- the reactant complex of the gas-phase protolysis Ru(acac)2(CO)2 + HCl → Ru(acac)Cl(CO)2 + Hacac, singlet; Hacac: acetylacetone (enol), acac: acetylacetonate: ωB97X-D3(BJ) distance between the H and O atoms that become bonded in the reaction 1.77 Å, bond order (Mayer) of the H–O bond formed on going from reactants to products 0.04
- amorphous InGaO_x (In/Ga = 1/5), In atom (neighbours O at 2.07, 2.10, 2.12, 2.20, 2.39 and 2.44 Å; nearest metal Ga at 2.98 Å), melt-quench model no. 5, without defects: HSE06 ΔSCF on r2SCAN geometries (remark: not checked against measurements; a learned potential made the glass) core-electron binding energy shift ΔCEBE of In 3d from the In mean in the defect-free film 0.06 eV
- OsAl (Pm-3m), substrate-free layer, 1.12 nm thick, parallel to the (111) plane, 13-atomic-layer slab, Al termination on both surfaces, 300 K, current ∥ [10-1]: PBEsol + non-self-consistent spin-orbit coupling on rescaled r2SCAN geometries (remark: not checked against measurements) Sharvin conductance per unit width with EF shifted by -0.2 eV 10.8 G₀/nm, Sharvin conductance per unit width with EF shifted by -0.1 eV 10.7 G₀/nm, Sharvin conductance per unit width with EF shifted by +0.1 eV 9.56 G₀/nm, Sharvin conductance per unit width with EF shifted by +0.2 eV 9.40 G₀/nm
- titanium nitride (TiN) (Fm-3m), potassium substituting for titanium, chemical-potential range limited by precipitation of the pure elements or by vacancies forming spontaneously, without other compounds as competing phases: optB86b-vdW on r2SCAN geometries (remark: not checked against measurements) solution energy of K under Ti-rich conditions, relative to bulk K 5.86 eV, solution energy of K under N-rich conditions, relative to bulk K 3.34 eV
- interstitial O near the interface of amorphous Al2O3 on amorphous InGaZn4O7, 0.7 Å into the amorphous Al2O3 from interface 1, bonded to 1 Al + 3 Zn at charge +1, bonded to 1 Al + 1 Ga + 1 Zn at charge -2: HSE06 hybrid DFT (remark: one site in one model; the defect moves or rebonds away from this site; its depth differs with its charge; this method missed its lab check) isotropic 17O hyperfine parameter at the most spin-polarized atom in charge state +1 -52.5 MHz
- m-HfO2, Zr_Hf–Zr_Hf center, q = 0: r2SCAN meta-GGA 2-atom average of the Hf net atomic charge (Bader) at 5.0 Å from the defect center 2.65 e
- Si(100)-(2×1) surface with every surface dimer terminated by one I per atom, etch step (*Si)2(*SiI)SiI → the surface without it + SiI2(g) (SiI2 leaving, with its neighbour's I), cell area 1.18 nm²: RPBE//r2SCAN+rVV10 (remark: r2SCAN+rVV10 missed its lab check on barriers; for the first to leave a perfect terrace; includes the strain of a crowded layer; the saddle may be that of another motion) activation energy Ea 3.07 eV
- elementary step CH3OH* → CH3* + OH* over Rh(211) at a (Cp) precoverage of 1.7 per nm², A = 1.78 nm²: harmonic transition-state theory on optB88-vdW//rev-vdW-DF2 (remark: the same calculation in rev-vdW-DF2 missed its lab check on clean surfaces' barriers; the layer rearranges into a higher form than its reference, and a lower one may exist; the search may have missed a lower arrangement of the layer) lg(k_fwd/s⁻¹) at 200 °C -3.4, lg(k_fwd/s⁻¹) at 300 °C -0.5, lg(k_fwd/s⁻¹) at 400 °C 1.6, log10 of the site-normalized backward rate constant in s⁻¹ at unit coverages, 300 °C -9.1, base-10 logarithm of the reaction probability per incident gas molecule at 300 °C, if not blocked by the layer -10.5
- amorphous phase of In-Ga-Zn-O with 2:1:2 cation stoichiometry, Ga atom (bonded to 4 O; to 5 O without the defect; 2.03 Å from the defect) at an O vacancy (charge +2; the missing O was bonded to 2 In and 1 Ga; nearest metals Ga at 2.0 Å, In at 2.2 Å, In at 2.5 Å, Ga at 3.3 Å and Zn at 3.6 Å): r2SCAN meta-GGA (remark: not checked against measurements; a learned potential made the glass; includes a lasting rearrangement of the glass; without the cell's charged background, about 0.2 eV higher per unit of positive charge; with the core hole its sign may differ) initial-state Ga 1s binding energy relative to the average for gallium in the defect-free film -0.07 eV, initial-state chemical shift of the Ga 1s XPS binding energy from the same atom's defect-free value 0.28 eV
- clean Ag(111) single-crystal surface, ordered monolayer of the thiol C7H8S (R-SH → RS* + ½ H2, R = benzyl): BEEF-vdW on rev-vdW-DF2 geometries (remark: this kind of calculation missed its lab check; without the metal adatoms that real thiolates bind) coverage Γ of lowest E per molecule (tested at 3.47, 3.97 and 4.63) 3.97 molecules/nm²
- amorphous InGaO_x (In/Ga = 1/1), O atom (neighbours Ga at 1.89 Å (which has 4 O), Ga at 1.89 Å (4 O), Ga at 1.98 Å (5 O)), melt-quench model no. 7, without defects, 1 eV smearing, energy calibration from the experimental ZnO peak position: r2SCAN with a full core hole (remark: not checked against measurements; a learned potential made the glass) O K-edge σ_abs at peak 1 of 2 1.29 Mb, σ_peak (O K-edge, 2nd of 2 peaks) 0.93 Mb
- amorphous InZnO_x (In/Zn = 1/2), O atom (bonded to 2 In and 2 Zn; 2.88 Å from the defect) at an O vacancy holding one H (charge +1; as H on metal; the missing O was bonded to 3 Zn; nearest metals Zn at 1.7 Å, Zn at 1.8 Å, Zn at 2.7 Å, Zn at 2.9 Å and Zn at 3.2 Å): HSE06 on r2SCAN geometries (remark: such values missed their lab check; a learned potential made the glass) C_Q (e²qQ/h) of ¹⁷O 5.57 MHz
- near-interface In vacancy at Al2O3 on In-terminated InP(001), depth 0.2 Å into InP from interface 1 (top cation-terminated InP(001)/Al2O3 interface), bonded to 3 O and 2 P: HSE06 hybrid DFT (remark: one site in one model; a metastable level; not converged with the cell's size; a charge may be bound only by the small cell; this method missed its lab check) trap energy ET − EV for the -2/-3 transition, with respect to the InP valence band 1.08 eV, (-2/-3) charge transition level below the CBM of InP 0.24 eV, Et − Ev (-2/-3), a-Al2O3 2.79 eV, E_CBM(a-Al2O3) − ε(-2/-3) 2.64 eV
- amorphous InGaO_x (In/Ga = 2/1), In atom (neighbours O at 2.09, 2.14, 2.14, 2.19, 2.30 and 2.49 Å; nearest metal Ga at 3.25 Å; 2.03 Å from the defect) at an O vacancy (charge +2; the missing O was bonded to 2 In and 1 Ga; nearest metals In at 2.0 Å, In at 2.1 Å, Ga at 2.4 Å, In at 2.9 Å and Ga at 3.4 Å): LAK ΔSCF on r2SCAN geometries (remark: not checked against measurements; a learned potential made the glass; includes a lasting rearrangement of the glass; without the cell's charged background, about 0.2 eV higher per unit of positive charge) core-electron binding energy shift ΔCEBE of In 3d from the In mean in the defect-free film 0.07 eV
- gas-phase dissociative ionization e⁻ + YCl3(NCMe) → YCl2(NCMe) + Cl⁺ + 2 e⁻, NCMe: acetonitrile: CCSD(T)//ωB97X-D3(BJ) (remark: not checked against measurements) thermodynamic energy threshold E_thr at 0 K 18.17 eV
- wurtzite ZnO alloyed with Li and Al at 8.33% and 8.33% of the cation sites, respectively, zero stress, single Zn40Li4Al4O48 SQS, lowest-energy unconstrained switching path found, 48 f.u. reversed: DFT-LDA (remark: not checked against measurements) polarization reversal barrier 49.4 meV per formula unit